Calculated properties

| Formula | Space group | Functional | Remark | Highest zone-center phonon frequency [cm⁻¹] |
|---|---|---|---|---|
| Al5CuRh2 | Pm | PBEsol | without LO-TO splitting | 460 |